Computed values

We ran PET-OMat-S (machine-learned potential) on tetragonal mercury chromite [No. 141] (-3% (100) biaxial strain) (remark: doubtful) and found that its strain energy E$_{s}$ is 15.70 meV/atom and its average in-plane normal stress (+ tensile, − compressive) is -6.976 GPa.
When monoclinic Au$_{4}$Lu [No. 12] is calculated with MACE-MPA-0 (machine-learned potential), the formation energy is -0.58 eV/atom.
We ran r²SCAN on a sheet of Nb2S3Te (remark: doubtful) and found that its vacuum work function is 5.94 eV.
When ZrTaPt8 [Cmmm] is calculated with EAM (force field), the lowest zone-center optical phonon frequency (negative if imaginary) is 47.50 cm⁻¹.
We ran GGA-PBEsol on monoclinic CrTi$_{2}$Zr$_{2}$N$_{5}$ [No. 8] (spin spiral, turn angle 120°) and found that its largest single-site spin moment (m$_{max}$) is 1.845 μB, its ΔE relative to the FM-initialised state is 129.8 meV per Cr atom and its electronic density of states near the Fermi level (within about 0.4 eV) is 0.421 states/eV per atom.
We ran r²SCAN on monoclinic Mg$_{3}$BaGe$_{8}$O$_{20}$ [No. 6] and found that its m$_{e}$* is 0.32 m_0.
We ran PET-OMat-S (machine-learned potential) on Pt3NiGe4 [Pm] (remark: without LO-TO splitting) and found that its maximum zone-center phonon frequency (no LO-TO splitting) is 255 cm⁻¹.
We ran LDA on rhombohedral Pb$_{3}$GeSe$_{4}$ [No. 166] (remark: doubtful: it includes the strain energy of another functional's geometry) and found that its formation energy is -0.26 eV/atom.
When tetragonal Hf$_{2}$La$_{4}$O [No. 139] is calculated with BEEF-vdW, the electronic density of states near the Fermi level (within about 0.2 eV) is 1.210 states/eV per atom.
We ran rev-vdW-DF2 on orthorhombic InLuS$_{3}$ [No. 36] and found that its m$_{e}$* is 0.32 m_0.
When BaCu2Se2 [Pnma] (+3% biaxial strain in the (001) plane, other dimensions held) is calculated with GW (G₀W₀@r²SCAN), the strong optical absorption onset E$_{onset}$ at 10 μm⁻¹ is 2.175 eV, the optical reflectivity at a wavelength of 589 nm is 29.47 %, the index of refraction at 589 nm is 3.318, the k at 589 nm is 0.415, the index of refraction at 193 nm is 2.220 and the k at 193 nm is 1.980.
We ran r²SCAN on Ba2Bi2S7 [Imma] and found that its ρ is 4.827 g cm⁻³, its mean distance to the closest neighbouring atom is 2.690 Å, its a-axis lattice constant is 10.56 Å, its b is 11.27 Å, its lattice constant c is 10.60 Å and its ⟨d$_{NN}$⟩ (Ba site, 8-fold coordination) is 3.213 Å.